Computed values

Mo(NH)Cl3* → Mo(NH)Cl2* + Cl* on the Mo/N-terminated β-Mo2N(001) surface by r2SCAN+rVV10//rev-vdW-DF2 (remark: this method puts whole depositions too far uphill; the program warned about an electronic state) => reaction energy (each species adsorbed separately) 0.14 eV
Cl substituting for Ni at the (111) twin boundary in MnP-type NiSi, 2.63 solute atoms per nm² by PBEsol + Landauer transport (remark: the same calculation in r2SCAN missed its lab check on pure metals' clean boundaries; may not be converged) => specific resistance added to the clean boundary's 0.38 fΩ m², specific resistance 1.85 fΩ m², mean electron reflection probability 53.4 %, Landauer conductance per area 0.2890 ×10¹⁵ S/m²
amorphous In-Ga-Zn oxide (In:Ga:Zn = 1:1:2), O atom (bonded to 1 Ga and 3 Zn; 2.99 Å from the defect) at an O vacancy (charge 0; the missing O was bonded to 1 In, 1 Ga and 2 Zn; nearest metals Zn at 1.6 Å, In at 1.9 Å, Zn at 2.3 Å, Ga at 2.5 Å and Zn at 3.2 Å) by DFT-r2SCAN (remark: such values missed their lab check; a learned potential made the glass; it may ionize in a larger cell; includes a lasting rearrangement of the glass) => quadrupole coupling C_Q of ¹⁷O -2.45 MHz, field-gradient asymmetry η 0.10
Mo(CH2CHCH2) adsorbed on Mo(111) by rev-vdW-DF2 (remark: this method missed its lab check) => formation energy (against Mo(s), CH4(g) and H2(g)) 1.51 eV
neutral Mg atom interacting with a neutral Ba atom in vacuum, energetically most favorable electronic state identified by scalar-relativistic r2SCAN => energy of the next electron configuration found above the lowest (0.5 Å apart) 0.39 eV, energy of the next electron configuration found above the lowest (0.6 Å apart) 0.78 eV, energy of the next electron configuration found above the lowest (0.7 Å apart) 0.07 eV, energy of the next electron configuration found above the lowest (0.8 Å apart) 0.12 eV, energy of the next electron configuration found above the lowest (0.9 Å apart) 0.15 eV, energy of the next electron configuration found above the lowest (1 Å apart) 0.12 eV
zinc-blende cadmium telluride (#216), Cu(Cd) by DFT-HSE06 => distance from the Cu atom to its nearest neighbour, Te (charge -1) 2.61 Å, displacement of the Cu atom from the lattice site (charge -1) 0.03 Å
α-quartz silica (#154), B(i), lowest-energy configuration for each charge state by DFT-HSE06 (remark: not checked against measurements) => change in formation energy at a hydrostatic volume change of -1.5% (charge -1, Fermi level at the valence band top) 88 meV, change in formation energy at a hydrostatic volume change of +1.5% (charge -1, Fermi level at the valence band top) -82 meV, change in formation energy at -2% biaxial strain in the (001) plane (charge -1, Fermi level at the valence band top) 274 meV, change in formation energy at +2% biaxial strain in the (001) plane (charge -1, Fermi level at the valence band top) -237 meV, change in formation energy at -1% strain under uniaxial stress along [100] in the most favourable orientation (charge -1, Fermi level at the valence band top) 40 meV, change in formation energy at +1% strain under uniaxial stress along [100] in the most favourable orientation (charge -1, Fermi level at the valence band top) -102 meV
neutral H atom interacting with a neutral I atom in vacuum, lowest potential curve found, separated-atom asymptote set to zero by scalar-relativistic PBE0 (remark: not checked against measurements) => interaction energy (0.05 Å apart) 9857.4 eV, interaction energy (0.07 Å apart) 6149.8 eV, interaction energy (0.1 Å apart) 3567.1 eV, interaction energy (0.125 Å apart) 2468.3 eV, interaction energy (0.15 Å apart) 1804.6 eV, interaction energy (0.2 Å apart) 1079.4 eV
pristine Ir(111), C atom (bonded to O and 2 C) of intact adsorbed acetone, areal coverage of 0.98 per square nanometer by PBEsol ΔSCF on r2SCAN+rVV10 geometries (remark: not checked against measurements) => core-level C 1s binding-energy shift (relative to C bonded to O and 2 C in gaseous acetone, after adding the adsorbate-free surface's work function) -2.09 eV
the gas-phase dissociative electron attachment e⁻ + P(NMe2)2 → P(NMe2) + NMe2⁻ by ωB97M-V//ωB97X-D3(BJ) (remark: not checked against measurements) => thermochemical threshold energy at 0 K 2.25 eV
reaction Ru(CH2CHCH2)2(cod)* → Ru(CH2CHCH2)2* + cod* on Ru(0001), cod: 1,5-cyclooctadiene by r2SCAN+rVV10//rev-vdW-DF2 (remark: this method puts whole depositions too far uphill) => reaction energy (each species adsorbed separately) -3.02 eV
SiH4(ads) → SiH3(ads) + H(ads) on the W(110) surface by harmonic transition-state theory on rev-vdW-DF2 (remark: this method missed its lab check on barriers; it probably has a faster way to split) => log10 of the forward rate constant in s⁻¹ (200 °C) 12.9, log10 of the forward rate constant in s⁻¹ (300 °C) 12.9, log10 of the forward rate constant in s⁻¹ (400 °C) 12.9, log10 of the backward rate constant in s⁻¹ (300 °C, per site at unit coverages) 9.8, log10 of the reaction probability per collision from the gas (300 °C) 0.0